First-principles data

Compound	Space group	Case	Theory	IP [eV]
CsBa2Cr2F11	I4/mmm	(103) surface, ending in half a plane of F over 2 F, from the bulk band edges	HSE06 hybrid DFT	7.65
Be2MgSe3	Cc	(010) surface, MgBeSe-terminated, with Se beneath, from the bulk band edges	HSE06 hybrid DFT	6.32
Co2K3F7	C2	(311) surface, KF-terminated, with Co and 2 F beneath, from the bulk band edges	HSE06 hybrid DFT	6.36
ordered Sc0.25Al0.75N	Cm	(11-1) surface, Al2N2-terminated, with ScAlN2 beneath, from the bulk band edges	HSE06 hybrid DFT	7.05
pyrite-type PtP2	Pa-3	(111) surface, ending in 3 P over P, from the bulk band edges	r2SCAN meta-GGA	5.70
Ru2SrO6	P-31m	(10-11) surface, terminated by 2 O, with Ru beneath, from the bulk band edges	HSE06 hybrid DFT	7.13
Cu2Ga2TeSe3	C2	(110) surface, ending in Cu over Se, from the bulk band edges	r2SCAN meta-GGA	5.06
SnGa4O8	C2/m	(71-1) surface, SnGa4O8-terminated, with SnGa4O8 beneath, from the bulk band edges	r2SCAN meta-GGA	8.09
MnMgSe2	P-4m2	(100) surface, MgSe-terminated, with MnSe beneath, from the bulk band edges	r2SCAN+rVV10	6.14
rubidium hydroxide	Cmc2_1	(110) surface, H-terminated, with O beneath, from the bulk band edges	HSE06 hybrid DFT	5.42
Sr7ZrB6O18	R-3	(11-20) surface, O-terminated, with half a layer of Sr and Sr beneath, from the bulk band edges	HSE06 hybrid DFT	5.21
K2Fe(SO4)F3	Pbcn	(100) surface, ending in K over F, from the bulk band edges	HSE06 hybrid DFT	6.99
Ti2PtBa4O10	Cmce	(100) surface, terminated by half a layer of O, with 2 O and Ba4PtTi2O4 beneath, from the bulk band edges	HSE06 hybrid DFT	5.98
KZn(BH4)Cl2	P21/m	(10-1) surface, ending in Cl over H and ZnBH2, from the bulk band edges	r2SCAN meta-GGA	8.41
MgCo2P2O8	P2_1/c	(010) surface, terminated by half a layer of Mg, with O beneath, from the bulk band edges	r2SCAN+U	6.63
RbUO3Cl	P21/m	(100) surface, ending in Rb over O, from the bulk band edges	r2SCAN meta-GGA	5.82